Calculated properties

DD-PBE0 on HSE06 geometries predicts that the complex formed by aluminum-site scandium and aluminum-site hafnium (ScAl–HfAl) in wurtzite AlN [P6₃mc] (charge -1, spin 1, about Cs symmetry, nucleus: Al with 4 N at 1.84 to 1.89 Å, 3.24 Å from the atom with the most spin, mean of 2 alike) (remark: the isotropic part lacks core polarization) has an isotropic ²⁷Al hyperfine coupling a of 15.5 MHz and an axial ²⁷Al hyperfine coupling b (A∥ = a + 2b) of 0.88 MHz.